Calculated properties

At the r2SCAN+SOC level, holes in tetragonal SrTiO3 (I4/mcm) shows a S (300 K, doping 1e+18 cm⁻³) of 717 μV K⁻¹, a S (300 K, doping 1e+19 cm⁻³) of 519 μV K⁻¹, a S (300 K, doping 1e+20 cm⁻³) of 324 μV K⁻¹ and a S (300 K, doping 1e+21 cm⁻³) of 152 μV K⁻¹.